{"formula": "CaLi2Ge", "sg": "Fm-3m", "case": "(110) surface, 13.9 Å film", "xc": "SCAN+rVV10", "electronic density of states near the Fermi level (within about 0.2 eV) [states/eV per atom]": 0.077}
{"formula": "Zr4GeP2", "sg": "P21/m", "case": "neutral Zr vacancy (V_Zr) (next to 2 Ge and 2 P), 28-atom cell, from the pure elements", "xc": "DFT (PBEsol)", "ΔEf [eV]": 3.3}